Calculated properties

We ran ωB97X-D3(BJ) on gaseous ScPhCl2⁺ (doublet, rearranged, cation of: dichloro(phenyl)scandium) and found that its minimum internuclear distance r_min(Sc–C) is 2.583 angstrom and its minimum internuclear distance r_min(Sc–Cl) is 2.232 angstrom.